First-principles data

crystal & space group & system & theory & remark & result \\
\hline
an extra Ge atom in phosphosilicate glass with one P to eight Si & - & charge 0, mean over cells' lowest sites & r2SCAN & this method missed its lab check; the glass is a bond-switching model & first-neighbour distance of the Ge atom 1.82 Å \\
aluminum antimonide AlSb & F-43m, cubic & Ge_Al at the Sb core of the 30° Shockley partial dislocation, Burgers vector 1/6⟨112⟩, line along ⟨110⟩, glide plane (111), core structure: glide set, with its core atoms paired along the line, one defect per 17.5 Å of line & r2SCAN & - & d_NN(Ge) at the dislocation core, q = -1 2.61 Å; Löwdin Q(Ge), core site, charge state -1 -0.04 e; separation between the most favourable binding site and the centre of the dislocation core in charge state -1 3.6 Å; percentage excess in Voronoi volume, in the pristine core, at its preferred site in charge state -1 0.1 % \\